First-principles data

With LAK on r2SCAN geometries, we obtain for an O atom (bonded to 1 In, 1 Ga and 2 Zn; to 1 In and 2 Zn without the defect; 3.06 Å from the defect) at interstitial H (charge -1; as H on metal; nearest metals Zn at 1.7 Å, In at 1.8 Å, Zn at 2.8 Å, In at 2.8 Å and Ga at 2.9 Å) in non-crystalline InGaZnO₄ (remark: such values missed their lab check; a learned potential made the glass; usually not the lowest form at this charge; the sign means little, as η is near 1) a quadrupole coupling C_Q of ¹⁷O of -2.38 MHz. Calculations on an O atom (bonded to 4 Zn; 3.98 Å from the defect) at interstitial H (charge -1; as a hydroxyl; nearest metals Ga at 2.4 Å, Zn at 2.5 Å, Zn at 2.6 Å, Zn at 2.7 Å and Ga at 2.9 Å) in amorphous multicomponent oxide with In, Ga and Zn cations in a mole ratio of 1:3:6 with HSE06 on r2SCAN geometries (remark: such values missed their lab check; a learned potential made the glass; metals trap two of the electrons, and in HSE06 such forms are almost never as stable as charge +1; includes a lasting rearrangement of the glass; the sign means little, as η is near 1) yield a quadrupole coupling C_Q of ¹⁷O of -1.62 MHz. Calculations on an O atom (neighbours In at 2.09 Å (which has 4 O), In at 2.12 Å (5 O), In at 2.20 Å (7 O), In at 2.54 Å (5 O); 2.68 Å from the defect) at interstitial H (charge -1; as H on metal; nearest metals In at 1.9 Å, In at 1.9 Å, In at 2.7 Å, In at 2.7 Å and In at 3.4 Å) in amorphous In2O3 with LAK on r2SCAN geometries (remark: such values missed their lab check; a learned potential made the glass; usually not the lowest form at this charge; includes a lasting rearrangement of the glass) yield a quadrupole coupling C_Q of ¹⁷O of 1.93 MHz and a field-gradient asymmetry η of 0.42. Calculations on an O atom (bonded to 1 In, 1 Ga and 1 Zn; 2.89 Å from the defect) at an O vacancy holding one H (charge -1; as H on metal; the missing O was bonded to 4 In; nearest metals In at 1.9 Å, In at 2.4 Å, In at 2.7 Å, In at 2.9 Å and In at 3.5 Å) in amorphous In-Ga-Zn oxide (In:Ga:Zn = 2:1:1) with r2SCAN (remark: such values missed their lab check; a learned potential made the glass; it may ionize in a larger cell; metals trap two of the electrons, and in HSE06 such forms are almost never as stable as charge +1) yield a quadrupole coupling C_Q of ¹⁷O of 2.45 MHz and a field-gradient asymmetry η of 0.45. Calculations on an O atom (bonded to 3 In and 1 Zn; 3.70 Å from the defect) at an O vacancy holding one H (charge -1; as H on metal; the missing O was bonded to 1 In, 1 Ga and 1 Zn; nearest metals Zn at 1.8 Å, In at 1.8 Å, In at 2.8 Å, In at 2.9 Å and Ga at 3.1 Å) in amorphous multicomponent oxide with In, Ga and Zn cations in a mole ratio of 4:2:3 with r2SCAN (remark: such values missed their lab check; a learned potential made the glass; metals trap two of the electrons, and in HSE06 such forms are almost never as stable as charge +1) yield a quadrupole coupling C_Q of ¹⁷O of 2.14 MHz and a field-gradient asymmetry η of 0.69. With HSE06 on r2SCAN geometries, we obtain for an O atom (bonded to 2 In and 2 Zn at 2.01 to 2.15 Å) in amorphous In-Zn oxide (In:Zn = 2:1) (defect-free, quenched sample 1) (remark: such values missed their lab check; a learned potential made the glass) a quadrupole coupling C_Q of ¹⁷O of -2.31 MHz. Calculations on an O atom (bonded to 1 In and 2 Ga; 2.54 Å from the defect) at an O vacancy (charge 0; the missing O was bonded to 2 In and 2 Ga; nearest metals In at 1.9 Å, Ga at 2.2 Å, In at 2.3 Å, Ga at 2.4 Å and In at 2.9 Å) in amorphous multicomponent oxide with In, Ga and Zn cations in a mole ratio of 3:2:1 with HSE06 on r2SCAN geometries (remark: such values missed their lab check; a learned potential made the glass) yield a quadrupole coupling C_Q of ¹⁷O of 4.04 MHz. Calculations on an O atom (bonded to 3 Ga; 3.04 Å from the defect) at an O vacancy (charge +2; the missing O was bonded to 2 In and 1 Ga; nearest metals In at 2.3 Å, In at 2.4 Å, Ga at 2.6 Å, Zn at 3.4 Å and Ga at 3.5 Å) in amorphous multicomponent oxide with In, Ga and Zn cations in a mole ratio of 3:1:2 with LAK on r2SCAN geometries (remark: such values missed their lab check; a learned potential made the glass) yield a quadrupole coupling C_Q of ¹⁷O of 6.06 MHz. Calculations on an O atom (bonded to 2 Ga and 1 Zn at 1.87 to 1.95 Å) in amorphous multicomponent oxide with In, Ga and Zn cations in a mole ratio of 2:2:1 (defect-free quenched configuration #7) with HSE06 on r2SCAN geometries (remark: such values missed their lab check; a learned potential made the glass) yield a quadrupole coupling C_Q of ¹⁷O of 3.86 MHz. With LAK on r2SCAN geometries, we obtain for an O atom (bonded to 2 In and 2 Zn; 3.40 Å from the defect) at interstitial H (charge +1; as a hydroxyl; nearest metals Zn at 2.2 Å, Ga at 2.5 Å, In at 2.7 Å, In at 2.7 Å and In at 2.7 Å) in amorphous In-Ga-Zn oxide (In:Ga:Zn = 5:1:3) (remark: such values missed their lab check; a learned potential made the glass; the structure isn't a minimum in HSE06; the sign means little, as η is near 1) a quadrupole coupling C_Q of ¹⁷O of 2.00 MHz. With r2SCAN, we obtain for an O atom (of a hydroxyl; neighbours Ga at 1.92 Å (which has 4 O), Ga at 1.99 Å (5 O); H at 0.981 Å; 0.98 Å from the defect) at interstitial H (charge +1; as a hydroxyl; nearest metals Ga at 2.4 Å, Ga at 2.4 Å, Ga at 2.7 Å, Ga at 2.8 Å and Ga at 3.2 Å) in amorphous multicomponent oxide with In, Ga and Zn cations in a mole ratio of 1:2:1 (remark: such values missed their lab check; a learned potential made the glass; includes a lasting rearrangement of the glass; the sign means little, as η is near 1) a quadrupole coupling C_Q of ¹⁷O of 6.10 MHz and a field-gradient asymmetry η of 0.90. With HSE06 on r2SCAN geometries, we obtain for an O atom (bonded to 2 In and 1 Ga; 2.67 Å from the defect) at an O vacancy holding one H (charge -1; as H on metal; the missing O was bonded to 2 In and 2 Ga; nearest metals Ga at 2.0 Å, In at 2.2 Å, In at 2.4 Å, Ga at 2.5 Å and Ga at 3.3 Å) in amorphous In-Ga mixed oxide with a molar In-to-Ga ratio of 3:1 (remark: such values missed their lab check; a learned potential made the glass; it may ionize in a larger cell; metals trap two of the electrons, and in HSE06 such forms are almost never as stable as charge +1; includes a lasting rearrangement of the glass) a quadrupole coupling C_Q of ¹⁷O of 4.59 MHz. With r2SCAN, we obtain for an O atom (bonded to 1 Ga and 3 Zn; 3.61 Å from the defect) at interstitial H (charge +1; as a hydroxyl; nearest metals In at 2.5 Å, Zn at 2.5 Å, Zn at 2.5 Å, Zn at 2.7 Å and In at 2.8 Å) in amorphous multicomponent oxide with In, Ga and Zn cations in a mole ratio of 1:1:4 (remark: such values missed their lab check; a learned potential made the glass; includes a lasting rearrangement of the glass) a quadrupole coupling C_Q of ¹⁷O of -4.39 MHz and a field-gradient asymmetry η of 0.54.